DFT results

compound & case & method & remark & mean Br-Mg ICOHP (added Br bonded to 2 Mg, with at least one of those over 0.6 Å above it) [eV] & mean Br-Mg bond order ICOBI (added Br bonded to 2 Mg, with at least one of those over 0.6 Å above it) \\
\hline
HBr-covered MgO(100) (11.4 HBr/nm², initially bare) & A = 1.41 nm² per surface cell & r2SCAN+rVV10 & a rebuilt layer, which a real surface needn't reach; from a provisional projection & -1.15 & 0.16 \\